Calculated properties

Calculations on a surface Co atom (bonded to 7 Si, and to Cl and Mo of the adsorbate; 0.4 Å below the adsorbate-free surface's top heavy atom) beside reacted MoOCl4 (split into Cl2MoO (on Co and Si), Cl (on Si) and Cl (on Co and Si)) on bare CoSi₂(111) slab whose topmost trilayer is Si–Co–Si (adsorbate coverage of 0.91 per nm²) with r2SCAN on r2SCAN+rVV10 geometries (remark: other products may be lower) yield an atoms-in-molecules (AIM) charge on Co in the ground state of -0.66 e and a Bader atomic charge q(Co) in the core-hole final state, hole charge counted of -0.44 e.